Simulation summary

formula	case	theory	remark	in-plane surface stress τ in the direction of the 5.14 Å cell vector (positive in tension) [N/m]	surface stress σ_s perpendicular to the 5.14 Å cell vector (negative if compressive) [N/m]	unsigned shear surface stress along the cell's 5.14 Å side [N/m]
Pca2_1 ZrO2 (100) slab in vacuum (6 cation layers)	polar axis along c, under +1.5% biaxial strain, clean surfaces	r²SCAN+rVV10	not checked against measurements; it may have no barrier to the lower form; only metastable	1.01	1.04	5.65